DFT results

crystal	symmetry	functional	volume [Å³ per atom]
LaScRh2Te2	#115	SCAN0	22.6